ilmenite NaBiO3 (R-3) by AFQMC on cohesion (with the RPA's size correction) → auxiliary-field QMC cohesive energy E_coh 3.627 eV per atom, proportion of the cohesion energy arising from correlation effects 63 %
InSiS3 (P-31m) by AFQMC on cohesion (with the RPA's size correction) → auxiliary-field QMC cohesive energy E_coh 4.02 eV per atom, proportion of the cohesion energy arising from correlation effects 42.3 %
tetragonal AgCd2GaSe4 (I-42m) by AFQMC on cohesion (with the RPA's size correction) → auxiliary-field QMC cohesive energy E_coh 2.96 eV per atom, proportion of the cohesion energy arising from correlation effects 43 %
orthorhombic Na2BeSe2 (Ibam) by AFQMC on cohesion (with the RPA's size correction) → auxiliary-field QMC cohesive energy E_coh 3.37 eV per atom, proportion of the cohesion energy arising from correlation effects 31 %
MgB2O4 (C2/c) by AFQMC on cohesion (with the RPA's size correction) → auxiliary-field QMC cohesive energy E_coh 6.31 eV per atom, proportion of the cohesion energy arising from correlation effects 28 %
tetragonal Sr3Al2O6 (I4/mmm) by AFQMC on cohesion (with the RPA's size correction) → auxiliary-field QMC cohesive energy E_coh 5.78 eV per atom, proportion of the cohesion energy arising from correlation effects 32 %